Task: estimate the SG4 result for AgCuCdSnSe2S2 (space group C2, No. 5) (1 + 1 superlattice) (remark: doubtful: it includes the strain energy of another functional's geometry).
Answer: ΔHf -0.30 eV per atom

Task: estimate the revTPSS result for ZrTiIr6 (space group Fm-3m, No. 225) (1 + 1 superlattice) (remark: doubtful: it includes the strain energy of another functional's geometry).
Answer: ΔHf -0.71 eV per atom

Q: What does DFT-r2SCAN give for ScCuSi (space group P6_3/mmc, No. 194)?
A: The ΔHf is -0.66 eV per atom.

In the lab, InP (sphalerite, F-43m) shows a formation enthalpy of -22 kcal/mol, or -0.477 eV/atom (298 K).
Q: What does DFT-r2SCAN give for rock-salt indium phosphide?
A: The ΔHf is -0.09 eV per atom.

Task: estimate the DFT-r2SCAN result for CaBeSbH (space group P3m1, No. 156).
Answer: ΔHf -0.67 eV per atom

Task: estimate the r²SCAN+D3(BJ) result for In2H2SeS (space group P-1, No. 2) (2 + 2 superlattice).
Answer: ΔHf -0.45 eV per atom

Task: estimate the PET-OMAD-S (machine-learned potential) result for Zr2TeSe (space group Pmc2_1, No. 26) (1 + 1 superlattice).
Answer: ΔHf -1.11 eV per atom

Task: estimate the MACE-MPA-0 (machine-learned potential) result for Pd2NiPtSi2 (space group P2_1/m, No. 11) (2 + 2 superlattice).
Answer: ΔHf -0.64 eV per atom

Q: What does DFT-r2SCAN give for PtAuNiGa (space group P4/nmm) (1 + 1 superlattice) (remark: doubtful: it includes the strain energy of another functional's geometry)?
A: The ΔHf is -0.25 eV per atom.

Q: What does SevenNet-0 (machine-learned potential) give for Ba4Sb2Sn2AsP (space group Pm) (1 + 1 superlattice)?
A: The ΔHf is -0.87 eV per atom.

Task: estimate the DFT (LDA) result for Ru6Co4CuNi (space group P3m1, No. 156) (1 + 1 superlattice) (remark: doubtful: it includes the strain energy of another functional's geometry).
Answer: ΔHf 0.13 eV per atom

Q: What does r²SCAN+rVV10 give for Cs2BiSbS4 (space group R3m) (1 + 1 superlattice) (remark: doubtful: it includes the strain energy of another functional's geometry)?
A: The ΔHf is -0.89 eV per atom.